First-principles data

With r2SCAN+rVV10, we obtain for the reaction Ti-O + H2O → Ti-OH + H-O of one molecule with one Ti-O bond in SrTiO₃ glass (at one 1.8 Å bond picked for a low transition state, with the attacked Ti bonded to 5 O, and the leaving O to 1 Ti and 3 Sr at angles of 94°, 105° and 156° to the bond, before the molecule comes) (remark: a learned potential made the glass) a net atomic charge on the attacked Ti (Bader) of 2.25 e and an AIM charge on the departing oxygen atom of -1.27 e.